We ran r²SCAN + SOC on holes in GaIn2As3 in I-4m2 (remark: The undoped crystal's own electrons and holes change the coefficient by 10 μV/K or more up to 10¹⁹ per cm³ at 600 K and up to 10¹⁹ at 900 K, and the second set's often at heavier doping and lower temperature too. Those values, of which some even have their sign reversed, hang on the gap, and on giving electrons and holes the same relaxation time. r2SCAN usually makes a gap too narrow. HSE06 gives these bands a gap of 0.49 eV) and found that its 900 K Seebeck coefficient when doped to 1e+18 carriers per cubic centimeter is -80 μV K⁻¹, its 900 K Seebeck coefficient when doped to 1e+19 carriers per cubic centimeter is 203 μV K⁻¹, its 900 K Seebeck coefficient when doped to 1e+20 carriers per cubic centimeter is 241 μV K⁻¹ and its 900 K Seebeck coefficient when doped to 1e+21 carriers per cubic centimeter is 105 μV K⁻¹.